RhPd2Be3 (P4/mmm); r2SCAN; shortest Rh–Be distance: 2.34 Å; shortest Pd–Be distance: 2.42 Å
C8H16Cl2CuHg2N8 (P-1); r2SCAN+rVV10; shortest N–H distance: 1.02 Å; shortest C–H distance: 1.09 Å; shortest C–N distance: 1.16 Å; shortest Cu–N distance: 1.99 Å; shortest Hg–C distance: 2.04 Å; shortest H–Cl distance: 2.23 Å
Ti₂Zn₃Ga₃ (Pmmm, #47); r2SCAN; closest Zn–Zn contact distance: 2.70 Å; shortest Ti–Ga distance: 2.71 Å; shortest Zn–Ga distance: 2.72 Å
KAcTiO₄ (P4/nmm, #129); r2SCAN; shortest Ti–O distance: 1.73 Å; shortest Ac–O distance: 2.53 Å; shortest K–O distance: 2.74 Å